Calculations on Ti₂NbPt in P4₂/mmc, #131 with r2SCAN meta-GGA yield a volume of 16.4 A^3/atom.
With r2SCAN+rVV10, we obtain for C30H30CoN4O10 in P-1 an E(VB) − E(VB−1) in the spin channel of the valence-band maximum of 0.05 eV and a magnitude of the VBM offset between spin channels of 0.30 eV.